{"compound": "Ga2In3P4Sb", "space_group": "R3m", "system": "(11-20) face, 8.2 Å film", "method": "N12-SX", "valence band maximum below the vacuum level [eV]": 5.25}
{"compound": "ordered In0.4Al0.6P", "space_group": "C2", "system": "(100) face, 8.9 Å film", "method": "HSEsol", "valence band maximum below the vacuum level [eV]": 5.05}
{"compound": "HfTl2Se3", "space_group": "P2_1/m", "system": "two-dimensional structure, 2 layers", "method": "optB88-vdW", "valence band maximum below the vacuum level [eV]": 4.09}
{"compound": "Hg3SSe2", "space_group": "Cc", "system": "(010) face, 6.4 Å film", "method": "hybrid DFT (HSE06)", "valence band maximum below the vacuum level [eV]": 5.81}
{"compound": "SnPbSe2", "system": "neutral antisite Pb on the Sn sublattice (Pb_Sn) in a sheet, 36-atom cell", "method": "r2SCAN+rVV10", "remark": "doubtful", "valence band maximum below the vacuum level [eV]": 5.99}
{"compound": "TiMo2SiC4", "space_group": "P3m1", "system": "(11-20) surface, 5.0 Å film", "method": "DFT (r2SCAN)", "valence band maximum below the vacuum level [eV]": 4.11}
{"compound": "ZnGePAs", "space_group": "Cc", "system": "(010) face, 7.8 Å film", "method": "DFT (r2SCAN)", "valence band maximum below the vacuum level [eV]": 5.38}
{"compound": "TiZrMgO5", "space_group": "C2/m", "system": "(001) face, 10.2 Å film", "method": "HSEsol", "valence band maximum below the vacuum level [eV]": 6.76}
{"compound": "ordered Mg0.2Cd0.8O", "space_group": "I4/mmm", "system": "(110) face, 9.3 Å film", "method": "r2SCAN+D4", "valence band maximum below the vacuum level [eV]": 4.75}
{"compound": "SrBaLi2Sb2", "space_group": "P-3m1", "system": "(11-20) face, 12.1 Å film", "method": "HISS", "valence band maximum below the vacuum level [eV]": 3.98}
{"compound": "AuO", "space_group": "C2/c", "system": "(001) surface, 5.1 Å film", "method": "DFT (r2SCAN)", "valence band maximum below the vacuum level [eV]": 6.32}
{"compound": "Pd2CrO6", "system": "neutral vacant O site (Va_O) (next to 1 Cr and 2 Pd) in a sheet, 27-atom cell", "method": "HSEsol", "remark": "doubtful: the run may have ended in a false, metastable or unconverged electronic or spin state", "valence band maximum below the vacuum level [eV]": 8.28}
{"compound": "Al2SSe2", "space_group": "Imm2", "system": "(110) face, 10.8 Å film", "method": "hybrid DFT (HSE06)", "valence band maximum below the vacuum level [eV]": 7.04}
{"compound": "AlGaSSe2", "space_group": "Cc", "system": "(010) face, 5.7 Å film", "method": "DFT-PBEsol", "valence band maximum below the vacuum level [eV]": 5.91}
{"compound": "Bi2PoSe2", "space_group": "R3m", "system": "two-dimensional structure, 2 layers", "method": "HSE06+D3(BJ)", "remark": "doubtful", "valence band maximum below the vacuum level [eV]": 6.30}
{"compound": "barium nitride hydride", "space_group": "P-3m1", "system": "(11-20) face, 7.7 Å film", "method": "hybrid DFT (HSE06)", "valence band maximum below the vacuum level [eV]": 1.85}